Calculated properties

When tetragonal Rh5Ni (P4/mmm) (+1% uniaxial strain along [001]) is calculated with r2SCAN meta-GGA (remark: without LO-TO splitting), the highest-frequency Γ mode without LO–TO splitting is 250 1/cm.
We ran PET-MAD-S 1.6 (machine-learned potential) on orthorhombic Ta2SiC (Immm) (remark: without LO-TO splitting) and found that its highest-frequency Γ mode without LO–TO splitting is 799 1/cm.
We ran PET-OMat-S (machine-learned potential) on orthorhombic Sc2NiP (Amm2) (remark: without LO-TO splitting) and found that its highest-frequency Γ mode without LO–TO splitting is 324 1/cm.
When cubic TiOs2Ge (Fm-3m) is calculated with DFT (PBEsol) (remark: without LO-TO splitting), the highest-frequency Γ mode without LO–TO splitting is 254 1/cm.
We ran HSE06 hybrid DFT on L10 VPt (-1% biaxial strain in the (001) plane) (remark: without LO-TO splitting) and found that its highest-frequency Γ mode without LO–TO splitting is 242 1/cm.
We ran rev-vdW-DF2 on BaAu2SnTe4 (I222) (remark: without LO-TO splitting) and found that its highest-frequency Γ mode without LO–TO splitting is 176 1/cm.
When Cu3S2Se (R3m) is calculated with SevenNet-0 (machine-learned potential) (remark: without LO-TO splitting), the highest-frequency Γ mode without LO–TO splitting is 305 1/cm.
When tetragonal TaPd2Ni (P4/mmm) (-3.6% biaxial strain in the (001) plane) is calculated with EAM (force field) (remark: doubtful: it relaxed to a cell whose proportions differ from the given one's by over 8%; without LO-TO splitting), the highest-frequency Γ mode without LO–TO splitting is 266 1/cm.
We ran r2SCAN meta-GGA on trigonal Al6N5As (P31m) (remark: without LO-TO splitting) and found that its highest-frequency Γ mode without LO–TO splitting is 725 1/cm.
We ran DFT-LDA on GaAl2P3 (Immm) (on the lattice of GaAl2As3) (remark: without LO-TO splitting) and found that its highest-frequency Γ mode without LO–TO splitting is 224 1/cm.
We ran r2SCAN meta-GGA on orthorhombic Co4CuAgAl2 (Cmmm) (+4.5% biaxial strain in the (001) plane, other dimensions held) (remark: without LO-TO splitting) and found that its highest-frequency Γ mode without LO–TO splitting is 291 1/cm.
We ran r2SCAN+rVV10 on monoclinic Pb2ZnO2I2 (C2/m) (on the lattice of Pb2CdO2I2) (remark: without LO-TO splitting) and found that its highest-frequency Γ mode without LO–TO splitting is 423 1/cm.
We ran HSE06+D3(BJ) on Ga6Se5S (P3m1) (at 3 GPa) (remark: without LO-TO splitting) and found that its highest-frequency Γ mode without LO–TO splitting is 353 1/cm.
When tetragonal Nb2Pt (I4/mcm) is calculated with AM05 (remark: without LO-TO splitting), the highest-frequency Γ mode without LO–TO splitting is 269 1/cm.
When Ag3CuCl4 (I-42m) is calculated with MACE-MPA-0 (machine-learned potential) (remark: without LO-TO splitting), the highest-frequency Γ mode without LO–TO splitting is 215 1/cm.
When Li2AgZn (P4/mmm) (at 6 GPa) is calculated with SOGGA (remark: without LO-TO splitting), the highest-frequency Γ mode without LO–TO splitting is 468 1/cm.
We ran DFT (PBEsol) on orthorhombic BeHF (I212121) (-3% biaxial strain in the (100) plane, other dimensions held) (remark: without LO-TO splitting) and found that its highest-frequency Γ mode without LO–TO splitting is 2002 1/cm.
When hexagonal Sn2Se (P63/mmc) is calculated with optB88-vdW (remark: without LO-TO splitting), the highest-frequency Γ mode without LO–TO splitting is 128 1/cm.
We ran r2SCAN meta-GGA on tetragonal TiMo7 (P4/mmm) (-2% biaxial strain in the (001) plane) (remark: without LO-TO splitting) and found that its highest-frequency Γ mode without LO–TO splitting is 314 1/cm.
We ran HSE06 hybrid DFT on Cd2Pb2SSe3 (P3m1) (remark: without LO-TO splitting) and found that its highest-frequency Γ mode without LO–TO splitting is 210 1/cm.
We ran optB88-vdW on La2PtAl3 (R-3m) (remark: without LO-TO splitting) and found that its highest-frequency Γ mode without LO–TO splitting is 275 1/cm.
We ran r2SCAN meta-GGA on trigonal InGa2Al3As6 (P3m1) (remark: without LO-TO splitting) and found that its highest-frequency Γ mode without LO–TO splitting is 381 1/cm.
When Ti6Mn3TlCd2 (Cmmm) is calculated with r2SCAN meta-GGA (remark: without LO-TO splitting), the highest-frequency Γ mode without LO–TO splitting is 310 1/cm.
When cubic Fr2LuAgBr6 (Fm-3m) (-1.5% uniaxial strain along [110]) is calculated with r2SCAN+D3(BJ)-ATM (remark: without LO-TO splitting), the highest-frequency Γ mode without LO–TO splitting is 190 1/cm.